When a vacancy of Si in HfSiO4 in I41/amd (net spin 1 μB at charge -3 and 0 μB at charge -4, in a metastable form at charge -4) is calculated with r2SCAN meta-GGA (remark: one charge is never the lowest (negative U); such values missed their lab check), the relaxation energy (charge -3, from the geometry of charge -4) is 0.99 eV, the Huang Rhys factor (charge -3, from the geometry of charge -4) is 34, the effective phonon energy (charge -3, along the -3/-4 configuration coordinate) is 22 meV, the relaxation energy (charge -4, from the geometry of charge -3) is 1.51 eV, the Huang Rhys factor (charge -4, from the geometry of charge -3) is 54 and the effective phonon energy (charge -4, along the -3/-4 configuration coordinate) is 24 meV.
We ran r2SCAN ΔSCF on r2SCAN+rVV10 geometries on a Cl atom (bonded to Ta, and to Hf of the surface; Cl-Ta 2.48 Å, Cl-surface Hf 2.62 Å) of intact adsorbed TaCl5 on hydroxylated (-111) surface of monoclinic HfO2 with 2.3 terminal and 2.3 bridging OH groups per nm² (coverage 0.76 per nm²) (remark: not checked against measurements; a bond of the surface opens) and found that its core-level Cl 2p3/2 binding-energy shift (relative to Cl bonded to Ta in gaseous TaCl5, 2.27 Å from its heavy neighbour) is -2.02 eV, its initial-state part of the Cl 2p3/2 shift (relative to Cl bonded to Ta in gaseous TaCl5, 2.27 Å from its heavy neighbour) is -0.91 eV and its final-state (screening) part of the Cl 2p3/2 shift (relative to Cl bonded to Ta in gaseous TaCl5, 2.27 Å from its heavy neighbour) is -1.11 eV.
We ran PBEsol on rescaled r2SCAN geometries on Cl(i) in cubic Ir in Fm-3m, no. 225 (most stable site, Cl next to 4 Ir, Cl taken from Cl2 gas) (remark: not checked against measurements; the small cell strains the interstitial, raising its energy) and found that its solution energy (without zero-point energy) is 8.25 eV and its solution energy (with zero-point energy from r2SCAN) is 8.33 eV.
We ran PBE0-D4//rev-vdW-DF2 on solid Pd(C9H5F5NO)2 (C9H5F5NO has SMILES [O-]C(=Cc1ccccn1)C(F)(F)C(F)(F)F) (molecular crystal, space group P21/c, 2 formula units per primitive cell) (remark: the same calculation in rev-vdW-DF2 missed its lab check on differences between like compounds) and found that its static sublimation energy (no vibrations) is 148.3 kJ/mol, its sublimation enthalpy at 298 K (estimated as the static energy minus 2RT) is 143.4 kJ/mol and its D4 dispersion part of the static sublimation energy is 169.2 kJ/mol.
We ran LAK on r2SCAN geometries on an In atom (bonded to 5 O at 2.07 to 2.29 Å) in amorphous InGaZnO_x (In/Ga/Zn molar ratio 10/1/1) (defect-free, quenched sample 4) (remark: such values missed their lab check, which had only other elements; a learned potential made the glass) and found that its quadrupole coupling C_Q of ¹¹⁵In is -270 MHz.
When gaseous SiCl(C2H4) (name: chloro(ethylene)silicon) is calculated with ωB97M-V//ωB97X-D3(BJ) (remark: not checked against measurements), the adiabatic electron affinity is 2.27 eV.
When CH3CH(CH3)O* → CH3C(CH3)O* + H* on Rh(111) is calculated with RPBE//rev-vdW-DF2, the activation barrier from the adsorbed reactant is 0.77 eV.
When the ligand transfer Cl* + H(Me2amd) → Me2amd* + HCl (Me2amd = N,N'-dimethylacetamidinate), which hands Me2amd to a top Cu atom (originally bonded to 3 Cl) on (110) CuCl surface (1.60 nm² cell) is calculated with transition-state theory on r2SCAN+rVV10 (remark: this method missed its lab check on barriers; a higher saddle may lie on the way; the products lie above the transition state; the whole slab distorted, so it may not be the real surface), the log10 of the rate constant of crossing the barrier in s⁻¹ (from the adsorbed state, 150 °C) is -3.8, the log10 of the rate constant of crossing the barrier in s⁻¹ (from the adsorbed state, 250 °C) is -0.8 and the log10 of the rate constant of crossing the barrier in s⁻¹ (from the adsorbed state, 350 °C) is 1.3.
We ran ωB97M-V/SMD//B3LYP-D4 on the aqueous cleavage of the Si-Si bond of Si(OH)3-SiH3 (a cluster model of silicon) by NH3 (3 further explicit waters, etchant at 1 mol/L, associative path) (remark: this method missed its lab check) and found that its electronic energy of the product complex relative to the separated reactants is -140.4 kJ/mol.
When tricarbonyl(trimethylenemethane)ruthenium adsorbed on a full inhibitor layer of benzoic acid (bound by PhCOOH + NH2* → C7H5O2* + NH3; 4.3 per nm²) on amorphous Si3N4 with 4.3 NH2 and 4.3 NH per nm² (1.16 nm² cell) is calculated with r2SCAN+rVV10 (remark: one patch of a glass that a learned potential made; the slab has a lower form), the shortest distance from the molecule's C to an inhibitor's H is 2.68 Å, the height of the precursor's Ru above the undisturbed layer's top heavy atom is 2.3 Å and the net Bader charge of the adsorbed molecule is -0.01 e.
We ran HISS on P(O) in periclase (MgO) (net spin 0 μB at charge +5 and 1 μB at charge +4) (remark: it has rearranged away from the named sites; one charge is never the lowest (negative U); an unsure charge correction; such values missed their lab check) and found that its relaxation energy (charge +5, from the geometry of charge +4) is 3.56 eV and its relaxation energy (charge +4, from the geometry of charge +5) is 2.25 eV.
We ran optB88-vdW//rev-vdW-DF2 on the surface reaction SiCl3F* → SiCl3* + F* on the Ni-terminated δ-Ni2Si(100) surface (axes b < a < c) (remark: the same calculation in rev-vdW-DF2 missed its lab check; only an estimate, as no saddle converged) and found that its activation barrier from the adsorbed reactant is 1.03 eV and its energy of the transition state relative to the gas-phase reactant is 0.10 eV.
When the gas-phase dissociation Te(tBu)2 → Te(tBu) + tBu is calculated with PBE0-D3(BJ)//ωB97X-D3(BJ) (remark: not checked against measurements), the bond dissociation energy at 0 K is 1.82 eV.
We ran PBEsol (partly with r2SCAN force constants) + T-matrix and Boltzmann transport on Br(Si) in diamond cubic Si in Fd-3m, no. 227 (charge +1, no free-carrier scattering, 1e20 defects/cm³) (remark: the same calculation in r2SCAN missed its lab check on dopants that give free carriers; rough, as its electronic state depends on the k-points) and found that its lattice thermal conductivity at 300 K (free paths limited by boundaries to 20 nm) is 11.0 W/(m K), its lattice thermal conductivity at 300 K (free paths limited by boundaries to 100 nm) is 18.7 W/(m K) and its lattice thermal conductivity at 300 K (free paths limited by boundaries to 1000 nm) is 26.7 W/(m K).
When a freestanding HfO2 membrane with (101) faces and 6 cation layers, derived from the tetragonal P42/nmc polymorph (indexed on a 3.6 × 3.6 × 5.2 Å cell, bare, doped with 2 La for Hf and 1 O vacancy per 45 Å² cell, dopants in the second cation layer) is calculated with r2SCAN+rVV10 (remark: not checked against measurements; the doped film is only metastable), the solution energy (taking up hexagonal La2O3 and giving off monoclinic HfO2) is -0.298 eV per La and the change on doping in the vacuum-level step (face near the dopants minus far face) is -1.38 eV.
We ran r2SCAN+rVV10 on lone Sn atom on a free-standing 1H-MoS2 sheet, one layer thick, with Nb substituting for one Mo (where it lands) and found that its Bader charge of Sn is 0.77 e, its Hirshfeld moment of Sn is 0.62 μB, its net spin moment is 1 μB and its shortest Sn-S distance is 2.60 Å.